DFT results

bare Ru(0001), H2O adsorbed on a full inhibitor layer of pivalic acid (bound by tBuCOOH → C5H9O2* + ½ H2; 3.8 per nm²), 1.57 nm² cell | transition-state theory on r2SCAN+rVV10 (remark: this method missed its lab check on layers' densities and losses) | activation energy for molecular desorption from the Arrhenius equation at 250 °C: 0.99 eV | log10 of the attempt frequency for molecular desorption in s⁻¹ at 250 °C: 16.7 | log10 k_des (k_des in s⁻¹) for desorption of the intact molecule at 150 °C: 5.0 | log10 k_des (k_des in s⁻¹) for desorption of the intact molecule at 250 °C: 7.2 | log10 k_des (k_des in s⁻¹) for desorption of the intact molecule at 350 °C: 8.7 | log10 k_des (k_des in s⁻¹) for desorption of the intact molecule at 450 °C: 9.8
amorphous HfO2 with 6.7 OH per nm², reaction [C4H10O3Si]H* + Hf(NMe2)4 → [C4H10O3Si]Hf(NMe2)3* + HNMe2 (Hf(NMe2)4 = tetrakis(dimethylamido)hafnium) at a full inhibitor layer of butyltrihydroxysilane (bound by Si(nBu)(OH)3 + OH* → SiC4H11O3* + H2O; 4.2 per nm²), less one molecule per cell,, 1.19 nm² cell | rev-vdW-DF2//r2SCAN+rVV10 (remark: not checked against measurements; one patch of a glass that a learned potential made; the reference layer relaxed to a lower form) | apparent barrier (transition state vs. separated reactants): -0.65 eV | energy barrier with respect to the adsorbed state: 0.23 eV | energy change of reaction from isolated reactants to adsorbed products: -1.64 eV | reaction energy between isolated reactants and isolated products: -1.13 eV
disordered RuO2/Ru(0001) with 3.8 OH nm⁻², a stand-in for ruthenium's native oxide, reaction O-H* + Ru(chd)(CO)3 → O-Ru(CO)3(chd·H)* (Ru(chd)(CO)3 = tricarbonyl(1,3-cyclohexadiene)ruthenium), 1.57 nm² supercell | rev-vdW-DF2//r2SCAN+rVV10 (remark: not checked against measurements; its electronic state is in doubt; one patch of a glass that a learned potential made; other bonds change too) | energy change of reaction from isolated reactants to adsorbed products: -0.56 eV
bare Rh(111), reaction SiMe3(NMe2) → SiMe3* + NMe2* (SiMe3(NMe2) = (dimethylamino)trimethylsilane), 0.99 nm² cell, gas at 10 Pa | transition-state theory on r2SCAN+rVV10 (remark: this method missed its lab check on sticking probabilities; crowded by its periodic images; from a constrained structure, not a true saddle; r2SCAN+rVV10's magnetism here may be an artefact; the product can fall back, so it assumes a further step that takes 1 s; with estimated vibrations) | lg(r_net / s⁻¹) per site, competing pathways excluded, T = 150 °C: 4.3 | lg(r_net / s⁻¹) per site, competing pathways excluded, T = 250 °C: 3.7 | lg(r_net / s⁻¹) per site, competing pathways excluded, T = 350 °C: 1.2 | lg(r_net / s⁻¹) per site, competing pathways excluded, T = 450 °C: -0.9
a-SiO2 with an OH site density of 4.1 sites/nm², reaction O-H* + Co(iPr-amd)2 → O-Co(iPr-amd)* + HiPr-amd (Co(iPr-amd)2 = bis(N,N'-diisopropylacetamidinato)cobalt), 1.45 nm² supercell | optB88-vdW//r2SCAN+rVV10 (remark: r2SCAN+rVV10 missed its lab check on barriers; from a constrained structure, not a true saddle; one patch of a glass that a learned potential made; the slab has a lower form) | energy barrier with respect to the adsorbed state: 0.63 eV | apparent barrier (transition state vs. separated reactants): -1.24 eV
clean Mo(110) surface, MoF6 adsorbed on a full inhibitor layer of ethanol (bound by EtOH → C2H5O* + ½ H2; 5.9 per nm²), less one molecule per cell,, 1.54 nm² supercell | r2SCAN+rVV10 (remark: the inhibitors move aside, over an unknown barrier; the reference layer relaxed to a lower form) | shortest F–Mo distance between the molecule and the surface (F in the molecule, Mo in the surface): 2.13 angstrom | Mo height of the precursor above the pristine layer's top heavy atom: -0.4 angstrom | net QTAIM (Bader) charge of the adsorbed species: -1.94 e
Si(110) covered by a monolayer of hydrogen (one atom bound to each uppermost Si), reaction Si-H* + Hf(NEtMe)4 → Si-NEtMe* + HfH(NEtMe)3 (Hf(NEtMe)4 = tetrakis(ethylmethylamido)hafnium), 1.25 nm² supercell | optB88-vdW//r2SCAN+rVV10 (remark: not checked against measurements) | reaction energy between isolated reactants and isolated products: 0.61 eV
bare TiN(100), tris(methylcyclopentadienyl)yttrium adsorbed on a full inhibitor layer of aniline (bound by aniline → C6H6N* + ½ H2; 4.5 per nm²), less one molecule per cell,, 1.78 nm² cell | rev-vdW-DF2//r2SCAN+rVV10 (remark: not checked against measurements) | molecular adsorption energy, E(surface + molecule) − E(surface) − E(molecule): -0.66 eV